* La₂AuS₄ [P2₁/c, #14]: r²SCAN me* at 9° from a 0.61 mₑ, electron effective mass along the b axis 1.2 mₑ, electron effective mass along a direction 9° from the reciprocal axis c* 3.6 mₑ